Calculated properties

formula & system & theory & remark & result \\
\hline
gaseous TiCpMe2 & name: (cyclopentadienyl)dimethyltitanium & G0W0@ωB97X-D3(BJ)//ωB97X-D3(BJ) & not checked against measurements & binding energy of occupied level 7 counted down from the HOMO, degenerate levels counted once 13.4 eV; binding energy of occupied level 8 counted down from the HOMO, degenerate levels counted once 13.5 eV; binding energy of occupied level 9 counted down from the HOMO, degenerate levels counted once 14.0 eV; binding energy of occupied level 10 counted down from the HOMO, degenerate levels counted once 17.8 eV; binding energy of occupied level 11 counted down from the HOMO, degenerate levels counted once 18.2 eV; binding energy of occupied level 12 counted down from the HOMO, degenerate levels counted once 21.0 eV \\
gaseous SnCl2Br & name: bromodichlorotin & G0W0@ωB97X-D3(BJ)//ωB97X-D3(BJ) & not checked against measurements & binding energy of occupied level 7 counted down from the HOMO, degenerate levels counted once 13.2 eV; binding energy of occupied level 8 counted down from the HOMO, degenerate levels counted once 13.4 eV; binding energy of occupied level 9 counted down from the HOMO, degenerate levels counted once 13.5 eV; binding energy of occupied level 10 counted down from the HOMO, degenerate levels counted once 13.8 eV; binding energy of occupied level 11 counted down from the HOMO, degenerate levels counted once 16.4 eV; binding energy of occupied level 12 counted down from the HOMO, degenerate levels counted once 16.9 eV \\
gaseous NiF(dmamp) & name: (1-dimethylamino-2-methyl-2-propoxo)fluoronickel & G0W0@ωB97X-D3(BJ)//ωB97X-D3(BJ) & not checked against measurements & binding energy of occupied level 7 counted down from the HOMO, degenerate levels counted once 10.5 eV; binding energy of occupied level 8 counted down from the HOMO, degenerate levels counted once 10.6 eV; binding energy of occupied level 9 counted down from the HOMO, degenerate levels counted once 10.8 eV; binding energy of occupied level 10 counted down from the HOMO, degenerate levels counted once 11.2 eV; binding energy of occupied level 11 counted down from the HOMO, degenerate levels counted once 11.7 eV; binding energy of occupied level 12 counted down from the HOMO, degenerate levels counted once 11.9 eV \\
gaseous Pt(PMe3) & name: (trimethylphosphine)platinum & G0W0@ωB97X-D3(BJ)//ωB97X-D3(BJ) & not checked against measurements & binding energy of occupied level 7 counted down from the HOMO, degenerate levels counted once 14.3 eV; binding energy of occupied level 8 counted down from the HOMO, degenerate levels counted once 15.0 eV; binding energy of occupied level 9 counted down from the HOMO, degenerate levels counted once 15.5 eV; binding energy of occupied level 10 counted down from the HOMO, degenerate levels counted once 18.1 eV; binding energy of occupied level 11 counted down from the HOMO, degenerate levels counted once 22.6 eV; binding energy of occupied level 12 counted down from the HOMO, degenerate levels counted once 24.5 eV \\
gaseous V(OH)3 & name: trihydroxovanadium & G0W0@ωB97X-D3(BJ)//ωB97X-D3(BJ) & not checked against measurements & binding energy of occupied level 7 counted down from the HOMO, degenerate levels counted once 16.4 eV; binding energy of occupied level 8 counted down from the HOMO, degenerate levels counted once 17.1 eV; binding energy of occupied level 9 counted down from the HOMO, degenerate levels counted once 30.1 eV; binding energy of occupied level 10 counted down from the HOMO, degenerate levels counted once 30.5 eV \\
gaseous Fe(PF3)2 & name: bis(trifluorophosphine)iron & G0W0@ωB97X-D3(BJ)//ωB97X-D3(BJ) & not checked against measurements & binding energy of occupied level 7 counted down from the HOMO, degenerate levels counted once 12.6 eV; binding energy of occupied level 8 counted down from the HOMO, degenerate levels counted once 13.6 eV; binding energy of occupied level 9 counted down from the HOMO, degenerate levels counted once 13.6 eV; binding energy of occupied level 10 counted down from the HOMO, degenerate levels counted once 15.3 eV; binding energy of occupied level 11 counted down from the HOMO, degenerate levels counted once 15.8 eV; binding energy of occupied level 12 counted down from the HOMO, degenerate levels counted once 16.9 eV \\
gaseous SiMe2I & name: iododimethylsilicon & G0W0@ωB97X-D3(BJ)//ωB97X-D3(BJ) & not checked against measurements & binding energy of occupied level 7 counted down from the HOMO, degenerate levels counted once 11.8 eV; binding energy of occupied level 8 counted down from the HOMO, degenerate levels counted once 14.4 eV; binding energy of occupied level 9 counted down from the HOMO, degenerate levels counted once 14.9 eV; binding energy of occupied level 10 counted down from the HOMO, degenerate levels counted once 15.4 eV; binding energy of occupied level 11 counted down from the HOMO, degenerate levels counted once 16.0 eV; binding energy of occupied level 12 counted down from the HOMO, degenerate levels counted once 21.0 eV \\
gaseous As(OEt)2 & name: diethoxoarsenic & G0W0@ωB97X-D3(BJ)//ωB97X-D3(BJ) & not checked against measurements & binding energy of occupied level 7 counted down from the HOMO, degenerate levels counted once 11.8 eV; binding energy of occupied level 8 counted down from the HOMO, degenerate levels counted once 12.9 eV; binding energy of occupied level 9 counted down from the HOMO, degenerate levels counted once 13.2 eV; binding energy of occupied level 10 counted down from the HOMO, degenerate levels counted once 13.7 eV; binding energy of occupied level 11 counted down from the HOMO, degenerate levels counted once 14.3 eV; binding energy of occupied level 12 counted down from the HOMO, degenerate levels counted once 14.3 eV \\